crystal  symmetry  functional  formation energy from the elements [eV/atom]
MnFeSi  Cm  DFT-r2SCAN  -0.22
Y4BiSbS4  P4/mmm, tetragonal  MACE-MPA-0 (machine-learned potential)  -1.31